* ThCr2Si2-type BaPd2As2, at the lattice parameters of CaPd2As2: PBEsol density of states within about 0.2 eV of the Fermi level 0.398 states/eV per atom
* LaYO3 in P3m1, uniaxial [0001] strain of +1.5%, laterally clamped: PET-OMAD-S+D3(BJ) (machine-learned potential) lowest optical phonon at the zone centre (negative if imaginary) 131.1 cm⁻¹
* Cs2MoTlF6 in Fm-3m: MACE-MPA-0 (machine-learned potential) bulk modulus 26 GPa
* Fe2Ni in I4/mmm, at 1.5 GPa: PBE calculated band gap 0.00 eV
* Dy4FeBi2 in I-42d: PBE lattice constant a 8.826 Å, lattice constant c 9.797 Å
* GeSi4C in Cm: PBEsol density of states within about 0.2 eV of the Fermi level 0.079 states/eV per atom
* wurtzite GaAs in P63mc: PBEsol0 calculated smallest direct gap 1.792 eV [measured: GaAs (F-43m): band gap 1.42 eV (298 K, direct)]
* WSiC2 in P3m1: PET-OMat-S (machine-learned potential) energy of formation 0.30 eV per atom
* Ag6MnFe2O6 in C2/c: PBE+U largest spin moment on one atom 4.530 μB
* CsRbPb2I6 in P4/mmm: PBEsol hole mass (harmonic mean over directions) 0.116 m_e
* FePdB2 in Amm2: PBEsol net moment 0.36 μB per atom
* Li6CuGa in P-6m2: PET-OMAD-S (machine-learned potential) volume 15.4 Å³ per atom
* SiGa in F-43m: SevenNet-0 (machine-learned potential) energy relative to the I-4m2 structure -132.7 meV/atom
* PdAuSn8 in C222, +3% biaxial strain in the (100) plane: PBE volume 26.2 Å³ per atom
* rock-salt ScSb in Fm-3m, at the lattice parameters of ScBi: r2SCAN+SOC density of states at the Fermi level 0.139 states/eV per atom
* Pt2Mo-type VNi2 in Immm, under an applied pressure of 3 GPa: PBE density of states within about 0.2 eV of the Fermi level 0.886 states/eV per atom, mean Fermi velocity 3.389 10⁵ m/s, Drude plasma energy (mean over directions) 5.279 eV, resistivity times mean free path, ρλ (mean over directions) 6.691 10⁻¹⁶ Ω m²
* VCo2Ni in R-3m: PBE lattice constant a 5.009 Å, lattice constant c 18.16 Å
* ScH2F in P4/mmm: PW91 calculated band gap 2.22 eV
* SnPbGe2 in Pmm2: LDA volume 23.6 Å³ per atom
* AlN in P63/mmc, initialized in the NiAs-type phase: PBE (remark: doubtful: it includes the strain energy of another functional's geometry) energy relative to the wurtzite structure 329.3 meV/atom
* BaPbTi2O6 in I4mm, -1% (110) biaxial strain: SevenNet-0 (machine-learned potential) energy relative to the unstrained cell 0.855 meV/atom, mean in-plane stress, positive in tension -0.958 GPa
* Ga5AsSb4 in P4/mmm, on the lattice of In5AsSb4: LDA density of states within about 0.2 eV of the Fermi level 0.492 states/eV per atom
* Be9Hf6Ni8Ga6 in Fm-3m: PBE net moment 0.00 μB per atom
* Ga7P4As3 in R3: PET-MAD-S 1.6 (machine-learned potential) elastic constant C44 40.32 GPa, Poisson's ratio (Hill average) 0.237, Vickers hardness (empirical estimate) 6.789 GPa, longitudinal speed of sound in a polycrystal 5.292 km/s, transverse speed of sound in a polycrystal 3.106 km/s, elastic Debye temperature 369.8 K
* WMoS6, 2D sheet: PBEsol density of states within about 0.2 eV of the Fermi level 0.320 states/eV per atom
* YScInN3 in P3m1: SevenNet-l3i5 (machine-learned potential) volume 13.1 Å³ per atom
* MgZnO2 in P-4m2, +1.5% (001) biaxial strain: PBE+U+D3(BJ) mean electronic relative permittivity 3.730
* LiAg3Pd2H4 in Amm2, uniaxial [100] strain of +2%, laterally clamped: rev-vdW-DF2 calculated band gap 0.00 eV
* Ba2ZnSb2 in Ibam, at the lattice parameters of Ba2ZnBi2: PBEsol mean distance to the nearest neighbour 3.015 Å, mean distance from the Sb site to its 2 nearest neighbours 2.785 Å
* In4AlGaSe3S3 in Cm, +2% (001) biaxial strain: r2SCAN+D3(BJ) hole mass (harmonic mean over directions) 0.400 m_e
* W6PtCu in Pm-3: EAM (force field) shear modulus (Hill average) 122.4 GPa, Young's modulus (Hill average) 318.8 GPa, elastic constant C11 506.3 GPa, elastic constant C12 149.6 GPa, elastic constant C44 94.74 GPa
* YSc2Al2N5 in I4mm: PBEsol hole mass (harmonic mean over directions) 0.410 m_e